First-principles data

orthorhombic Fr2MnS2 [Ibam] was studied in r2SCAN+rVV10, where its hole mass (along c) equals 3.1 m_e, its hole mass (along a) equals 16 m_e and its hole mass (along b) equals 34 m_e.
monoclinic BiClMoO4 [C2/m] was studied in r²SCAN, where its hole mass (at 14° from the normal to the bc plane) equals 2.5 m_e, its hole mass (along b) equals 3.4 m_e and its hole mass (at 14° from c) equals 6.4 m_e.
Within r²SCAN, rhombohedral LiO6Sr3Ta [R-3c] is found to have a hole mass (in the ab plane) of 4.7 m_e and a hole mass (along c) of 2.3 m_e.
Within r2SCAN+U, monoclinic CrF6Li2Tl [C2/c] is found to have a hole mass (along b) of 3.7 m_e, a hole mass (at 25° from [10−1]) of 8.5 m_e and a hole mass (at 7° from [101]) of 9.7 m_e.
Within r²SCAN, K3ScGe2O7 [P63/mmc] is found to have a hole mass (in the ab plane) of 1.6 m_e.
triclinic C17H13ClN4O [P-1] was studied in r2SCAN+rVV10, where its hole mass (at 3° from [101]) equals 2.3 m_e, its hole mass (at 7° from [10−1]) equals 27 m_e and its hole mass (normal to the ac plane) equals 44 m_e.
Within r2SCAN+rVV10, C2H6N8O3Pb [P21/c] is found to have a hole mass (at 10° from c) of 4.7 m_e, a hole mass (along b) of 12 m_e and a hole mass (at 10° from the normal to the bc plane) of 17 m_e.
monoclinic Na2O2Se2U [C2/m] was studied in r²SCAN, where its hole mass (at 12° from c) equals 1.4 m_e, its hole mass (along b) equals 2.3 m_e and its hole mass (at 12° from the normal to the bc plane) equals 5.6 m_e.
monoclinic NpO6Pb2Pt [C2/m] was studied in r²SCAN, where its hole mass (at 7° from the normal to the ab plane) equals 1.3 m_e, its hole mass (along b) equals 2.5 m_e and its hole mass (at 7° from a) equals 4.7 m_e.
Within r2SCAN+rVV10, Cs3ScNp2Te6 [C2/m] is found to have a hole mass (at 9° from a) of 0.31 m_e, a hole mass (along b) of 1.6 m_e and a hole mass (at 9° from the normal to the ab plane) of 1.9 m_e.
Within r²SCAN, orthorhombic zinc tin nitride [Pna2_1] is found to have a hole mass (along b) of 0.93 m_e, a hole mass (along a) of 1.6 m_e and a hole mass (along c) of 2.0 m_e.
Within r²SCAN, hexagonal FeLa3S7Si [P6_3] is found to have a hole mass (along c) of 2.4 m_e.
AgMn5Br12 [C2/m] was studied in r2SCAN+U+rVV10, where its hole mass (along a) equals 2.2 m_e, its hole mass (along b) equals 4.5 m_e and its hole mass (normal to the ab plane) equals 22 m_e.
Within r²SCAN, orthorhombic CdLiPaS4 [Imma] is found to have a hole mass (along a) of 0.71 m_e, a hole mass (along c) of 2.4 m_e and a hole mass (along b) of 4.0 m_e.
triclinic C6H10CuN8O6 [P-1] was studied in r2SCAN+rVV10, where its hole mass (at 6° from b) equals 16 m_e, its hole mass (at 21° from [10−1]) equals 30 m_e and its hole mass (at 23° from [101]) equals 47 m_e.
Within r²SCAN, trigonal CsF6GaPb [P312] is found to have a hole mass (in the ab plane) of 4.5 m_e.
Within r2SCAN+U+rVV10, monoclinic Br4FeKNa [P2_1] is found to have a hole mass (along b) of 9.9 m_e.
orthorhombic As2BaMg2 [Pnma] was studied in r2SCAN+rVV10, where its hole mass (along a) equals 0.46 m_e, its hole mass (along b) equals 1.2 m_e and its hole mass (along c) equals 1.3 m_e.
F2Mg3O4Si norbergite was studied in r²SCAN, where its hole mass (along a) equals 2.4 m_e, its hole mass (along b) equals 3.6 m_e and its hole mass (along c) equals 14 m_e.
Within r2SCAN+rVV10, orthorhombic CsNa2Sb [Pmmn] is found to have a hole mass (along a) of 0.39 m_e, a hole mass (along b) of 2.1 m_e and a hole mass (along c) of 37 m_e.
Within r²SCAN, monoclinic GaLi3O6Rh2 [C2/m] is found to have a hole mass (at 4° from a) of 3.0 m_e, a hole mass (along b) of 3.9 m_e and a hole mass (at 4° from the normal to the ab plane) of 18 m_e.
Within r2SCAN+U, triclinic Mn9O13Zn2 [P-1] is found to have a hole mass (at 2° from [1−10]) of 0.95 m_e and a hole mass (at 23° from [110]) of 49 m_e.
hexagonal FO12Se4Y3 [P6_3] was studied in r²SCAN, where its hole mass (along c) equals 7.5 m_e.
C2H7NaO4S2 [Pna21] was studied in r2SCAN+rVV10, where its hole mass (along c) equals 3.5 m_e and its hole mass (along b) equals 4.1 m_e.
Within r2SCAN+rVV10, monoclinic molybdenyl nitrate [P2_1/c] is found to have a hole mass (along b) of 1.8 m_e and a hole mass (along c) of 24 m_e.
trigonal Cl6NaPoRb [P312] was studied in r2SCAN+rVV10, where its hole mass (in the ab plane) equals 36 m_e and its hole mass (along c) equals 16 m_e.
monoclinic Co2LiN3Sr2 [C2/c] was studied in r²SCAN, where its hole mass (at 3° from [10−1]) equals 0.61 m_e, its hole mass (along b) equals 5.6 m_e and its hole mass (along [101]) equals 23 m_e.
monoclinic Cr2CsGaO8 [C2/m] was studied in r²SCAN, where its hole mass (along b) equals 1.5 m_e, its hole mass (at 9° from a) equals 7.5 m_e and its hole mass (at 9° from the normal to the ab plane) equals 41 m_e.
triclinic Br6CsHPu [P1] was studied in r2SCAN+rVV10, where its hole mass (at 11° from c) equals 2.4 m_e and its hole mass (at 10° from a) equals 8.1 m_e.
Within r²SCAN, tetragonal ordered Rb0.5K0.5GaF4 [I-4] is found to have a hole mass (in the ab plane) of 44 m_e.
rhombohedral EuO6SbSr2 [R-3] was studied in r²SCAN, where its hole mass (in the ab plane) equals 3.2 m_e and its hole mass (along c) equals 3.9 m_e.
Within r²SCAN, orthorhombic Au2MgO16S4 [Fdd2] is found to have a hole mass (along a) of 8.2 m_e, a hole mass (along c) of 13 m_e and a hole mass (along b) of 25 m_e.